formula; symmetry; functional; result
hexagonal HgNi3O4; P63/mmc; r²SCAN+U; "maximum local moment m_max 1.67 μB; μ_0M_s 0.00 T; energy gain of the FM state over the most stable alternative spin configuration -69 meV per magnetic atom"
rhombohedral MnHfO3; R-3; a learned potential, on a structure that the potential relaxed and DFT didn't; "volume after relaxation with a machine-learning interatomic potential instead of DFT 12.10 Å3/atom; ΔE_f with both energy and relaxation from an ML potential instead of DFT -3.125 eV/atom; ΔE_MLIP vs. competing phases (MLIP-relaxed, not DFT-relaxed) 34 meV/atom"
orthorhombic CrNbRuSe6; C2221; r²SCAN+rVV10; "ρ 6.14 g/cm^3; decomposition energy ΔE_d (compound minus competing phases) 92 meV/atom; cohesive energy (E_coh) 4.38 eV/atom; electronic DOS g(E_F) 0.27 per eV per atom"
tetragonal La6CoIn2; I4/mmm; r2SCAN; ΔH_f -0.36 eV/atom
tetragonal CaBr2F8; I422; r²SCAN+rVV10; "G-modulus 16 GPa; elastic modulus (E) 42 GPa"
orthorhombic Mg3(PO4)2; Cmce; r2SCAN; net magnetization 0.00 μB per atom
monoclinic Zn3AsON3; Cm; r2SCAN; net magnetization 0.00 μB per atom
cubic HfFe; Pm-3m; r2SCAN; "maximum local moment m_max 0.92 μB; μ_0M_s 0.00 T; unsigned degree of spin polarisation at E_F 0.00 %; energy gain of the FM state over the most stable alternative spin configuration -13.6 meV per magnetic atom"
orthorhombic SnIr2O6; Pmn21; r²SCAN+rVV10; ΔH_f -1.30 eV/atom
PrZn3WN5; Pna21; r2SCAN; atomic volume 13.7 Å3/atom
MgZrIrAl; F-43m; HSE06; "theoretical smallest direct band-gap energy E_g,dir 1.98 eV; theoretical band-gap energy (incl. SOC) 1.45 eV"
monoclinic TeO2F2; P21/c; r²SCAN+rVV10; "degree of cancellation of the positive thermal expansivity contribution by negative-γ phonon modes at T = 300 K (r2SCAN meta-GGA) 0.00 %; minimum eigenvalue of the thermal expansion tensor at T = 300 K calculated with r2SCAN 2.3 ppm/°C; largest principal value of the r²SCAN thermal expansion tensor at 300 K 35.4 ppm/°C"
hexagonal CdTe (10-10) surface; -; r²SCAN+rVV10; E_surf 0.33 J/m²
orthorhombic Li2NiMn2AlO8; P212121; r²SCAN+U; ΔH_f -2.15 eV/atom
monoclinic NiSn2O5; P21/c; r²SCAN+U+rVV10; atomic volume 11.3 Å3/atom
cubic CsLiSn2; Fd-3m; HSE06; "theoretical smallest direct band-gap energy E_g,dir 1.00 eV; theoretical band-gap energy (incl. SOC) 0.73 eV"